Calculations on ScInGa₂Al₃N₇ (No. 8) with DFT (r2SCAN) yield a ΔHf of -1.1 eV per atom.
Calculations on BaAg2SiSTe3 (P1) with DFT (r2SCAN) yield a ΔHf of -0.7 eV per atom.
With PET-OMat-S (machine-learned potential), we obtain for CaLa2Ag3Au3 (P-62m) a ΔHf of -0.6 eV per atom.
With MACE-MPA-0 (machine-learned potential), we obtain for In5Se (Cm) a ΔHf of -0.1 eV per atom.
Calculations on Mo3Ru2Ni (P-6m2) with DFT (r2SCAN) yield a ΔHf of 0.1 eV per atom.
Calculations on NbNi4 (Imma) with BEEF-vdW (remark: doubtful: it includes the strain energy of another functional's geometry) yield a ΔHf of -0.2 eV per atom.
Calculations on ordered AgAl₀.₅Ga₀.₅Te₂ (No. 82) with rSCAN (remark: doubtful: it includes the strain energy of another functional's geometry) yield a ΔHf of -0.4 eV per atom.
Calculations on ZrTaSnSe6 (Cm) with OFR2 (remark: doubtful: it includes the strain energy of another functional's geometry) yield a ΔHf of -0.9 eV per atom.
Calculations on YPSe₄ (No. 2) with r2SCAN+D3(BJ)-ATM yield a ΔHf of -1.0 eV per atom.
Calculations on CaFe₂C₂ (No. 70) with hybrid DFT (HSE06) (remark: doubtful: it includes the strain energy of another functional's geometry) yield a ΔHf of 0.4 eV per atom.
With DFT (r2SCAN), we obtain for La₆SbAs₅ (No. 12) (remark: doubtful: it includes the strain energy of another functional's geometry) a ΔHf of -1.8 eV per atom.
With hybrid DFT (HSE06), we obtain for BaMg₂PtAu (No. 107) (remark: doubtful: it includes the strain energy of another functional's geometry) a ΔHf of -0.7 eV per atom.
Calculations on Ba₂Cu₄Zn₅ (No. 12) with DFT-PBEsol yield a ΔHf of -0.1 eV per atom.
With DFT (r2SCAN), we obtain for MgHg₂Te₃ (No. 44) a ΔHf of -0.5 eV per atom.
Calculations on HfZr5Ru4 (P4/mmm) with hybrid DFT (HSE06) (remark: doubtful: it includes the strain energy of another functional's geometry) yield a ΔHf of -0.7 eV per atom.
Calculations on ordered EuSe₁.₅S₀.₅ (No. 44) with DFT-PBEsol yield a ΔHf of -1.4 eV per atom.